Simulation summary

We ran r2SCAN molecular dynamics on the recoil ejection of HfCl3 from the surface of chlorinated monoclinic HfO2(-111) with 2.3 terminal Cl per nm² and 6.9 bridging Cl per nm² (E_kick = 17.21 eV away from the surface along its normal, on HfCl3 as a whole incl. bridging ligands, single run, 4 Hf-O and 5 Cl-Hf anchoring bonds, Hf 2.16 Å below the topmost atom, 1.31 nm² cell, 0 K) (remark: may be off, as the trajectory didn't conserve energy well) and found that its magnetization integrated over the atomic spheres of the HfCl3 at 15.9 fs is 0.00 Bohr magnetons, its magnetization integrated over the atomic spheres of the HfCl3 at 32.57 fs is 0.00 Bohr magnetons, its magnetization integrated over the atomic spheres of the HfCl3 at 52.89 fs is 0.00 Bohr magnetons, its magnetization integrated over the atomic spheres of the HfCl3 at 73.44 fs is 0.00 Bohr magnetons, its magnetization integrated over the atomic spheres of the HfCl3 at 97.57 fs is 0.00 Bohr magnetons and its magnetization integrated over the atomic spheres of the HfCl3 at 124.53 fs is 0.00 Bohr magnetons.